Calculated properties

amorphous In-Ga-Zn-O (In:Ga:Zn = 2:3:1), In atom (with a share of the trapped electrons; neighbours O at 2.15, 2.20, 2.33 and 2.57 Å; nearest metal In at 2.88 Å; 3.06 Å from the defect) at interstitial H (charge -1; as a hydroxyl; nearest metals Ga at 2.4 Å, Ga at 2.8 Å, Zn at 2.8 Å, In at 2.9 Å and In at 3.1 Å) by HSE06 ΔSCF on r2SCAN geometries (remark: not checked against measurements; a learned potential made the glass; it may ionize in a larger cell; metals trap two of the electrons, and in HSE06 such forms are almost never as stable as charge +1; includes a lasting rearrangement of the glass; without the cell's charged background, about 0.2 eV higher per unit of positive charge) -> core-level In 3d binding-energy shift (relative to its element's mean in the defect-free film) -0.72 eV
surface reaction Al(CH₃CH(CH₂)CH₃)2Cl(ads) → Al(CH₃CH(CH₂)CH₃)2(ads) + Cl(ads) on Ni₂Al₃(101̄1) with Al termination by harmonic transition-state theory on r2SCAN+rVV10//rev-vdW-DF2 (remark: the same calculation in rev-vdW-DF2 missed its lab check on barriers) -> log10 of the forward rate constant in s⁻¹ (200 °C) 9.4, log10 of the forward rate constant in s⁻¹ (300 °C) 9.9, log10 of the forward rate constant in s⁻¹ (400 °C) 10.3, log10 of the backward rate constant in s⁻¹ (300 °C, per site at unit coverages) 7.5, log10 of the reaction probability per collision from the gas (300 °C) 0.0
interstitial Ir in phosphosilicate glass, one P to every eight Si, q = +2, EF = Eg/2 above the VBM, average of the lowest-energy sites of all cells by PBEsol on r2SCAN geometries (remark: not checked against measurements; the glass is a bond-switching model) -> solution energy (against bulk Ir) 7.15 eV, solution energy (against a free Ir atom) -1.23 eV
NH₂O⁻-mediated Si–Ge bond scission in the SiGe model cluster SiH₂(GeH₃)-GeH₃ in water, 3 extra explicit H2O, [etchant] = 1 M, associative pathway by PBE0-D3(BJ)/SMD//B3LYP-D4 (remark: this method missed its lab check; no saddle was found, so a constrained structure stands in for it; in ωB97M-V/SMD it lies below a neighboring minimum, so is no barrier from that side) -> Gibbs energy of the second transition state relative to the separated reactants (Si-Ge breaks, 25 °C) 24.2 kJ/mol
luzonite Ga₃AlAs₄ [P4̄3m], W_Ga, atomically ordered alloy by hybrid DFT (HSE06) (remark: a charge may not be stable) -> lowest stable charge -1 e
adsorbate-free Cu (100) facet, N atom (in N2; bonded to N, and to Cu of the surface) of reacted N2O (split into N2 (on Cu) and O (on Cu)), θ = 0.99 nm⁻² by RPBE ΔSCF on r2SCAN+rVV10 geometries (remark: other products may be lower) -> core-level N 1s binding energy (from the Fermi level, calibrated to one measured line) 400.41 eV
amorphous In-Ga oxide (In:Ga = 1:5), O atom (bonded to 2 In and 1 Ga; 3.02 Å from the defect) at an O vacancy holding one H (charge +1; as H on metal; the missing O was bonded to 3 Ga; nearest metals Ga at 1.7 Å, Ga at 2.1 Å, Ga at 2.2 Å, Ga at 3.4 Å and Ga at 3.6 Å) by HSE06 on r2SCAN geometries (remark: such values missed their lab check; a learned potential made the glass; the structure isn't a minimum in HSE06; the sign means little, as η is near 1) -> quadrupole coupling C_Q of ¹⁷O 4.86 MHz
shorted capacitor of tetragonal (P42/nmc) ZrO2 (100) between O-ended IrO2(100) electrodes, 8 cation planes thick, clamped to the polar phase's lattice, pseudocubic indices, fourfold axis in the plane along the polar phase's long axis, rutile IrO2 strained to fit the film, single domain by r2SCAN+rVV10 (remark: not checked against measurements; an electrode reconstructed in the reference capacitor; an interface reacted in the reference capacitor; the film didn't stay polar in the reference capacitor) -> energy relative to the same capacitor with a film that started polar -1 meV per formula unit
adsorbate-free Mo (110) facet, C atom (bonded to 3 H and N; one of 8 alike) of intact adsorbed Zr(NMe2)4, θ = 0.89 nm⁻² by r2SCAN ΔSCF on r2SCAN+rVV10 geometries (remark: not checked against measurements) -> core-level C 1s binding-energy shift (relative to C bonded to 3 H and N in gaseous Zr(NMe2)4, a mean over 8 such atoms, after adding the adsorbate-free surface's work function) -0.61 eV, initial-state part of the C 1s shift (relative to C bonded to 3 H and N in gaseous Zr(NMe2)4, a mean over 8 such atoms, after adding the adsorbate-free surface's work function) 1.88 eV, final-state (screening) part of the C 1s shift (relative to C bonded to 3 H and N in gaseous Zr(NMe2)4, a mean over 8 such atoms, after adding the adsorbate-free surface's work function) -2.49 eV
gaseous SnMe2(OH)2, name: dihydroxodimethyltin by G0W0@ωB97X-D3(BJ)//ωB97X-D3(BJ) (remark: not checked against measurements) -> binding energy of occupied level 8 (counted from the highest, with levels of like energy grouped) 17.1 eV, binding energy of occupied level 9 (counted from the highest, with levels of like energy grouped) 22.7 eV, binding energy of occupied level 10 (counted from the highest, with levels of like energy grouped) 29.8 eV
4H-SiC [P63mc], Pt on Si's site, 4H polytype, charge +1, spin 1/2, on the hexagonal site of Si, about Cs symmetry, nucleus: Si with 4 C at 1.87 to 1.88 Å, 3.14 Å from the atom with the most spin, mean of 2 alike by PBEsol on HSE06 geometries -> net spin on the atom (in its Voronoi cell) 0.023 electrons
surface reaction CH₃C(CH₃)NCCH₂(a) → CH₃CCH₃(a) + CH₂CN(a) on NiSi(010) terminated by both Ni and Si atoms (cell with b < a < c) by optB88-vdW//rev-vdW-DF2 (remark: the same calculation in rev-vdW-DF2 missed its lab check) -> activation barrier from the adsorbed reactant 1.17 eV